Computed values

Calculations on Ta-doped 2H-WSe2 (P63/mmc, 12.5% of W sites substituted, 2.0×10²¹ cm⁻³) (layered bulk, neutral dopants in a periodic supercell, undoped r2SCAN+rVV10 lattice parameters, without SOC) with LAK on r²SCAN+rVV10 geometries (remark: the same calculation in HSE06 missed its lab check) yield a theoretical bandgap shift of the undoped host with the same number of holes and a uniform compensating background of 0.001 eV.
With TASK on r²SCAN geometries, we obtain for C-substituted InP (F-43m, 3.7% C occupancy on the P site, 7.3×10²⁰ cm⁻³) (neutral dopants in a periodic supercell, lattice constants fixed at the undoped r2SCAN+rVV10 values, without SOC) (remark: the same calculation in HSE06 missed its lab check) a theoretical bandgap shift of the undoped host with the same number of holes and a uniform compensating background of 0.017 eV, an absorption-edge blueshift for the pristine host with as many holes and a uniform compensating background of 0.385 eV, a hole optical effective mass (undoped host, same hole concentration, jellium background) of 0.503 m_0 and a ħω_p (unscreened, undoped host with jellium background, equal hole density) of 1.41 eV.
With LAK on r²SCAN geometries, we obtain for fluorine-doped SnO2 (P42/mnm) with [F_O] = 5.7×10²⁰ cm⁻³ (1.04% of that sublattice) (periodic charge-neutral doping, pristine r2SCAN lattice constants, SOC not included) (remark: the same calculation in HSE06 missed its lab check) a theoretical shift in band-gap energy when the undoped host is given as many electrons, balanced by a uniform positive background charge of -0.001 eV, an optical bandgap increase of the undoped host with as many excess electrons in a homogeneous neutralizing background of 0.991 eV, an electron optical mass in the jellium-doped pure host at equal carrier density of 0.350 m_0 and an unscreened Drude plasma energy with the dopants replaced by jellium at the same free-electron density of 1.50 eV.
Calculations on Si3Ge (P-4m2) with As on 12.5% of the Ge sites (1.5×10²¹ cm⁻³) (ordered alloy, periodic array of neutral dopants, at the undoped r2SCAN lattice, no spin-orbit coupling) with TASK on r²SCAN geometries (remark: the same calculation in HSE06 missed its lab check) yield a theoretical shift in band-gap energy when the undoped host is given as many electrons, balanced by a uniform positive background charge of -0.044 eV.